At the r²SCAN level, interstitial H near the interface of amorphous HfO2 on amorphous In2O3 (3.4 Å into the amorphous HfO2 from interface 1, bonded to 1 O at charge +1, bonded to 2 Hf at charge -1) (remark: one site in one model; one charge is only metastable; its depth differs with its charge; the same calculation in HSE06 missed its lab check) shows an Et − Ev (+1/0), a-In2O3 of 4.64 eV.